Calculated properties

Task: estimate the hybrid DFT (HSE06) result for fourfold-coordinated vacancy adjacent to La in HfO2 at Δμ(O) = −4.1 eV (remark: Fermi level 2 eV below the conduction edge).
Answer: E_form 3.48 eV